Simulation summary

HSE06+SOC predicts that holes in Mg5CdS6 in C2/m has a peak thermoelectric power factor per relaxation time at 300 K for a thermopower magnitude of 100 μV/K or more of 25 ×10¹⁰ W/(m K² s).
HSE06+SOC predicts that negative charge carriers (e⁻) in As2S5 in Fdd2, orthorhombic has a maximum PF/τ at 300 K of 11 ×10¹⁰ W/(m K² s), a maximum PF/τ at 600 K of 23 ×10¹⁰ W/(m K² s) and a maximum PF/τ at 900 K of 29 ×10¹⁰ W/(m K² s).
HSE06+SOC gives negative charge carriers (e⁻) in LiMgVO4 (lithium magnesium vanadium oxide) in Cmcm, orthorhombic a maximum PF/τ at 300 K of 9.7 ×10¹⁰ W/(m K² s), a maximum PF/τ at 600 K of 19 ×10¹⁰ W/(m K² s) and a maximum PF/τ at 900 K of 20 ×10¹⁰ W/(m K² s).
HSE06+SOC predicts that negative charge carriers (e⁻) in ordered In0.125Ga0.875N in Cm, monoclinic has a maximum PF/τ at 300 K of 1.8 ×10¹⁰ W/(m K² s), a maximum PF/τ at 600 K of 4.9 ×10¹⁰ W/(m K² s) and a maximum PF/τ at 900 K of 8.7 ×10¹⁰ W/(m K² s).
r²SCAN+SOC predicts that p-type conduction in Ba2SiSe4 in P21/m, monoclinic has a maximum PF/τ at 300 K of 12 ×10¹⁰ W/(m K² s), a maximum PF/τ at 600 K of 23 ×10¹⁰ W/(m K² s) and a maximum PF/τ at 900 K of 32 ×10¹⁰ W/(m K² s).
HSE06+SOC gives p-type conduction in Ca2VO7As in Cm, monoclinic a maximum PF/τ at 300 K of 9.7 ×10¹⁰ W/(m K² s), a maximum PF/τ at 600 K of 16 ×10¹⁰ W/(m K² s) and a maximum PF/τ at 900 K of 17 ×10¹⁰ W/(m K² s).
r²SCAN+SOC predicts that p-type conduction in Zn2SnO4 (zinc tin oxide) in Cmmm, orthorhombic (remark: The undoped crystal's own electrons and holes change the coefficient by 10 μV/K or more up to 10¹⁸ per cm³ at 900 K, and the second set's often at heavier doping and lower temperature too. Those values hang on the gap, and on giving electrons and holes the same relaxation time. r2SCAN usually makes a gap too narrow. HSE06 gives these bands a gap of 2.49 eV) has a maximum PF/τ at 300 K of 27 ×10¹⁰ W/(m K² s), a maximum PF/τ at 600 K of 48 ×10¹⁰ W/(m K² s) and a maximum PF/τ at 900 K of 59 ×10¹⁰ W/(m K² s).
r²SCAN+SOC gives p-type conduction in L12 Al3Lu (remark: The undoped crystal's own electrons and holes change the coefficient by 10 μV/K or more up to 10²¹ per cm³ at 300 K, up to 10²¹ at 600 K and up to 10²¹ at 900 K, and the second set's often at heavier doping and lower temperature too. Those values, of which some even have their sign reversed, hang on the overlap, and on giving electrons and holes the same relaxation time. r2SCAN can close a real gap. HSE06 gives these bands no gap) a maximum PF/τ at 300 K of 0.0087 ×10¹⁰ W/(m K² s) and a maximum PF/τ at 600 K of 0.0071 ×10¹⁰ W/(m K² s).
HSE06+SOC gives negative charge carriers (e⁻) in delta-SrSiO3 a maximum PF/τ at 300 K of 2.9 ×10¹⁰ W/(m K² s), a maximum PF/τ at 600 K of 7.9 ×10¹⁰ W/(m K² s) and a maximum PF/τ at 900 K of 14 ×10¹⁰ W/(m K² s).
r²SCAN+SOC predicts that p-type conduction in CaZn2F6 (calcium zinc fluoride) in C2/m, monoclinic has a maximum PF/τ at 300 K of 18 ×10¹⁰ W/(m K² s), a maximum PF/τ at 600 K of 29 ×10¹⁰ W/(m K² s) and a maximum PF/τ at 900 K of 33 ×10¹⁰ W/(m K² s).
HSE06+SOC predicts that electrons in Rb2LaNb2O7Cl in P4/mmm has a maximum PF/τ at 300 K of 5.9 ×10¹⁰ W/(m K² s), a maximum PF/τ at 600 K of 14 ×10¹⁰ W/(m K² s) and a maximum PF/τ at 900 K of 21 ×10¹⁰ W/(m K² s).
HSE06+SOC predicts that electrons in Ag2HgSiO4 in Fmm2 has a maximum PF/τ at 300 K of 2.6 ×10¹⁰ W/(m K² s), a maximum PF/τ at 600 K of 7.2 ×10¹⁰ W/(m K² s) and a maximum PF/τ at 900 K of 13 ×10¹⁰ W/(m K² s).
r²SCAN+SOC predicts that p-type conduction in ZrBa2Se2S2 in I4/mmm, tetragonal (remark: The undoped crystal's own electrons and holes change the coefficient by 10 μV/K or more up to 10¹⁸ per cm³ at 600 K and up to 10¹⁹ at 900 K, and the second set's often at heavier doping and lower temperature too. Those values, of which some even have their sign reversed, hang on the gap, and on giving electrons and holes the same relaxation time. r2SCAN usually makes a gap too narrow. HSE06 gives these bands a gap of 1.03 eV) has a maximum PF/τ at 300 K of 17 ×10¹⁰ W/(m K² s), a maximum PF/τ at 600 K of 35 ×10¹⁰ W/(m K² s) and a maximum PF/τ at 900 K of 43 ×10¹⁰ W/(m K² s).
r²SCAN+SOC gives negative charge carriers (e⁻) in Mg8ZnN6 (magnesium zinc nitride) in P63/mcm, hexagonal a maximum PF/τ at 300 K of 1.8 ×10¹⁰ W/(m K² s), a maximum PF/τ at 600 K of 4.9 ×10¹⁰ W/(m K² s) and a maximum PF/τ at 900 K of 8.9 ×10¹⁰ W/(m K² s).
HSE06+SOC predicts that electrons in K2TiF6 in P-3m1 (remark: The electrons are so heavy that they may hop rather than move in bands, which the calculation assumes) has a maximum PF/τ at 300 K of 6.9 ×10¹⁰ W/(m K² s), a maximum PF/τ at 600 K of 4.9 ×10¹⁰ W/(m K² s) and a maximum PF/τ at 900 K of 3.6 ×10¹⁰ W/(m K² s).
HSE06+SOC predicts that p-type conduction in AgPSe3F6 in C2/m, monoclinic has a maximum PF/τ at 300 K of 5.6 ×10¹⁰ W/(m K² s), a maximum PF/τ at 600 K of 13 ×10¹⁰ W/(m K² s) and a maximum PF/τ at 900 K of 19 ×10¹⁰ W/(m K² s).